Simulation summary

[DFT-LDA] Ag-Ni-Sn compound Ag2NiSn in No. 225: electronic DOS in a window of about ±0.2 eV centered on the Fermi energy = 0.465 states/eV per atom, average Fermi velocity = 7.005 10⁵ m/s
[PBE0@PBE] Li5AgO2S in P4/mmm, +1.5% uniaxial strain along [100], other dimensions held: calculated band gap = 4.2 eV
[PET-OMAD-S (machine-learned potential)] hafnium niobium molybdenum nitride (Hf2NbMoN4) in No. 187, +1% isotropic strain within the (0001) plane: mean atomic volume = 11 Å³/atom
[MACE-MPA-0 (machine-learned potential)] Al4B4N7Sb in No. 25 (remark: doubtful: it includes the strain energy of another functional's geometry): formation energy per atom = -0.4 eV per atom
[DFT-LDA] greenockite (cadmium monosulfide): calculated band gap = 1.0 eV [observed: band gap = 2.4 eV (295 K)]
[DFT-LDA] Ti-Ag compound Ti2Ag in No. 139, under uniaxial strain of +3% in the [110] direction: softest optical mode frequency at q = 0 (negative if unstable) = 130.8 cm-1
[GGA-PBE] In5PAs4 in I-4m2, +4.5% biaxial strain in the (001) plane: cell length a = 4.544 angstrom, length of lattice vector c = 29.12 angstrom, mass density = 4.996 g/cm3, average nearest-neighbor distance = 2.693 angstrom, minimum first-shell distance around In = 2.654 angstrom, longest In–neighbour distance in the first coordination sphere = 2.712 angstrom
[GGA-PBEsol] TaNbN2 in P-6m2, +3% uniaxial strain along [11-20]: length of lattice vector c = 11.41 angstrom, mass density = 11.58 g/cm3, average nearest-neighbor distance = 2.203 angstrom, minimum first-shell distance around Ta = 2.199 angstrom, longest Ta–neighbour distance in the first coordination sphere = 2.238 angstrom, mean transverse strain ε_trans = -0.655 %
[GGA-PBEsol] In3AlN4 in Pm, +2% uniaxial strain along [100] (remark: doubtful: the gap is so narrow that the bands may be inverted): mh* (harmonic average over directions) = 0.122 m0
[GGA-PBEsol] Ti8Si5Ge3 in Pm, +1% biaxial strain in the (001) plane: mean atomic volume = 15 Å³/atom
[SevenNet-0 (machine-learned potential)] Na2LiSbO4 in No. 187: mean atomic volume = 13 Å³/atom
[GGA-PBE] BN, sheet, -1% biaxial strain in its plane: calculated band gap = 4.6 eV
[GGA-PBEsol] MnFe2Co4Ni5 in Pmmm: electronic DOS in a window of about ±0.4 eV centered on the Fermi energy = 1.042 states/eV per atom, spin polarisation near the Fermi level = -15.79 %, largest on-site spin moment = 2.688 Bohr magnetons
[GGA-PBEsol] TiSeTe, two-dimensional crystal, keeping the HfSeTe lattice: average nearest-neighbor distance = 2.635 angstrom, out-of-plane distance between the outermost atoms = 3.059 angstrom, mean distance d_avg of the 6 nearest atoms from the Ti site = 2.680 angstrom
[r²SCAN+rVV10] titanium tantalum molybdenum selenide (Ti2TaMoSe8) in No. 25 (remark: doubtful: it includes the strain energy of another functional's geometry): formation energy per atom = -1.0 eV per atom
[MACE-MPA-0 (machine-learned potential)] Ni2PI in No. 166 (remark: doubtful: it relaxed to a cell whose proportions differ from the given one's by over 8%; without LO-TO splitting): ω_max(Γ) = 300 cm-1
[vdW-DF2] La2NP in No. 166, -1.5% isotropic strain within the (0001) plane: elastic strain energy = 5.811 meV/atom, half-trace of the in-plane stress tensor (compression negative) = -2.525 GPa
[r²SCAN+rVV10] ZrSi2O6 in C222: mean atomic volume = 17 Å³/atom
[MACE-MPA-0 (machine-learned potential)] Ni2OS in No. 156: mean atomic volume = 16 Å³/atom
[GGA-PBEsol] scandium gallium aluminum nitride (ScGaAlN3) in No. 107: mean atomic volume = 10 Å³/atom
[r2SCAN meta-GGA] Re2S3Te in No. 156 (remark: doubtful: it includes the strain energy of another functional's geometry): formation energy per atom = -0.2 eV per atom
[r2SCAN meta-GGA] lithium magnesium manganese oxide (LiMg6MnO8) in No. 123: largest on-site spin moment = 3.810 Bohr magnetons
[GGA-PBEsol] scheelite SrWO4 in I41/a, -3% biaxial strain in the (001) plane: mh* (harmonic average over directions) = 2.197 m0, elastic strain energy = 13.83 meV/atom, half-trace of the in-plane stress tensor (compression negative) = -5.107 GPa
[LDA (VWN)] MgSiNSb in No. 156 (remark: doubtful: the gap is so narrow that the bands may be crossed or inverted): calculated direct gap Eg,dir = 0.102 eV